First-principles data

Calculations on Ni3PdTe8 (space group C2/m) with r2SCAN+rVV10 yield a plasma frequency of 4.24 eV, a rms Fermi velocity of 5.67 ×10⁵ m/s, a resistivity times mean free path of 16.3 ×10⁻¹⁶ Ω m², a lowest plasma frequency of 3.75 eV, a highest plasma frequency of 4.47 eV and a resistivity times mean free path along best axis of 15.0 ×10⁻¹⁶ Ω m². Calculations on Sr2Au4Zn3Al (space group P-4m2) with r²SCAN yield an energy of formation of -0.58 eV/atom. With r2SCAN+U, we obtain for NaLiPuCl<sub>6</sub> (space group P-31c, No. 163) a nearest neighbours (Li–Cl) of 2.58 Å, a nearest neighbours (Pu–Cl) of 2.61 Å and a nearest neighbours (Na–Cl) of 2.84 Å. With r2SCAN+rVV10, we obtain for Y3SnSe2 (space group C2/c) a states at the Fermi level per eV per atom of its element (Y 4d) of 0.43, a states at the Fermi level per eV per atom of its element (Sn 5s) of 0.003, a states at the Fermi level per eV per atom of its element (Sn 5p) of 0.15 and a states at the Fermi level per eV per atom of its element (Se 4p) of 0.051.